Calculations on diffusion of the interstitial N along the coincidence interface of RuAl(110) with Ta-terminated WC-type TaN(0001) (coincidence-site match of 6:10 surface cells, θ = 24.7°, TaN strain 1.6%, -0.5%) with RPBE (remark: the same calculation in r2SCAN missed its lab check; an idealized interface) yield a segregation energy relative to the same defect in bulk RuAl (negative = favourable) of -1.52 eV.

With RPBE, we obtain for boundary diffusion of the substitutional-Co/Ru-site-vacancy pair along the Σ3 (111) symmetric tilt boundary with [1-10] tilt axis in CsCl-type RuAl (remark: not checked against measurements) a segregation energy relative to the same defect in bulk RuAl (negative = favourable) of -0.78 eV.